DFT results

## PbZrO₃ (#99)
GLLB-SC results
average electron effective mass: 0.38 m_e

## rutile GeO₂ (#136)
PBEsol results
average electron effective mass: 0.23 m_e